Zr4GeC2S (P-6m2)
functional: r2SCAN+D3(BJ)
remark: doubtful: it includes the strain energy of another functional's geometry
ΔH_f: -1.30 eV atom⁻¹

Pd7GaAs2 (I4/mmm)
functional: r2SCAN+SOC
remark: doubtful: it includes the strain energy of another functional's geometry
ΔH_f: -0.44 eV atom⁻¹

SrAg2Al2 (I4/mmm)
functional: r²SCAN
ΔH_f: -0.25 eV atom⁻¹

RbGeVCl6 (P312, No. 149)
functional: GGA-PBEsol
ΔH_f: -1.33 eV atom⁻¹

CdAl4As4Se (R3m, No. 160)
functional: DFT-LDA
remark: doubtful: it includes the strain energy of another functional's geometry
ΔH_f: -0.47 eV atom⁻¹

NiCu3 (P4/mmm, No. 123)
functional: HSE
remark: doubtful: it includes the strain energy of another functional's geometry
ΔH_f: 0.08 eV atom⁻¹

CuHgSI (Pna2_1, No. 33)
functional: r²SCAN
ΔH_f: -0.36 eV atom⁻¹

Al7GaN4P4 (P1, No. 1)
functional: GGA-PBEsol
remark: doubtful: it relaxed to a cell whose proportions differ from the given one's by over 8%
ΔH_f: -0.75 eV atom⁻¹

Pt10PbGeP2 (I4/mmm, No. 139)
functional: PET-OMat-S (machine-learned potential)
ΔH_f: -0.27 eV atom⁻¹

SrCaCu2As2 (P-3m1)
functional: SevenNet-0 (machine-learned potential)
ΔH_f: -0.81 eV atom⁻¹

HgInPSe (R3m)
functional: r²SCAN
ΔH_f: -0.33 eV atom⁻¹

MgYPdAu (F-43m, No. 216)
functional: r2SCAN+SOC
remark: doubtful: it includes the strain energy of another functional's geometry
ΔH_f: -0.81 eV atom⁻¹

Ti2CAs (P6_3/mmc, No. 194)
functional: HSE
ΔH_f: -1.04 eV atom⁻¹

Ag2SiSTe2 (Cmc2_1, No. 36)
functional: PET-MAD-S 1.6 (machine-learned potential)
ΔH_f: -0.19 eV atom⁻¹

Ca4Bi4O8IBr2Cl (P1, No. 1)
functional: GGA-PBEsol
ΔH_f: -2.03 eV atom⁻¹

LaRhNiGa2 (P4/nmm)
functional: DFT-LDA
remark: doubtful: it includes the strain energy of another functional's geometry
ΔH_f: -0.70 eV atom⁻¹